| Formula | Symmetry | Case | Functional | Remark | Surface energy per unit area [J m⁻²] |
|---|---|---|---|---|---|
| PtPd₃Ag₂ intermetallic | P2₁/m | (100) facet, 7.9 Å film | DFT-HSE06 | doubtful: it includes the strain energy of another functional's geometry | 1.4 |
| CaVGe₃ (calcium vanadium germanide) | P6₃/mmc | (112̄0) facet, 12.3 Å film | DFT-HSE06 | doubtful: it includes the strain energy of another functional's geometry | 1.3 |
| Hf₅NbRu₆ intermetallic | Immm | (001) facet, 13.6 Å film | PET-MAD-S 1.6 (machine-learned potential) | - | 2.4 |
| CrP2 | C2/m | (100) surface, 10.6 Å film | PET-OMat-S (machine-learned potential) | - | 1.3 |
| CoNi₂InSb (cobalt nickel indium antimonide) | P6̄m2 | (112̄0) facet, 6.2 Å film | DFT-r2SCAN | - | 1.3 |
| copper germanium sulfide (Cu₂GeS₃) | Imm2 | (010) facet, 5.5 Å film | PET-OMat-S (machine-learned potential) | - | 0.3 |
| Hf2NbCN2 | I4mm | (110) surface, 9.0 Å film | DFT-PBEsol | - | 1.7 |
| Ba2Bi2O2Te3 | C2/m | (010) surface, 8.7 Å film | DFT (LDA) | doubtful: it includes the strain energy of another functional's geometry | 0.6 |
| Ta₂NbWC₄ (tantalum niobium tungsten carbide) | P4mm | (110) facet, 6.6 Å film | PET-OMAD-S (machine-learned potential) | - | 1.5 |
| Pd₂Au₅Ag₂ intermetallic | C2/m | (100) facet, 8.5 Å film | DFT-PBEsol | - | 1.5 |
| RhIn₂ intermetallic | Fm3̄m | (111) facet, 3.6 Å film | DFT-PBEsol | - | 1.0 |
| EuIrSn₂ intermetallic | Cmcm | (001) facet, 3.7 Å film | HISS | doubtful: it includes the strain energy of another functional's geometry | 1.1 |
| Hf4ZrC5 | I4/m | (110) surface, 20.7 Å film | PET-OMat-S (machine-learned potential) | - | 2.6 |
| GaAlAsSb | Pmm2 | (010) surface, 6.3 Å film | DFT-r2SCAN | - | 0.7 |
| TiVO₄ (titanium vanadium oxide) | Pmma | (110) facet, 6.6 Å film | DFT-HSE06 | doubtful: it includes the strain energy of another functional's geometry | 1.0 |
| Mg₃Ni₂In₂ intermetallic | R3̄m | (101̄1) facet, 11.5 Å film | DFT-HSE06 | doubtful: it includes the strain energy of another functional's geometry | 1.0 |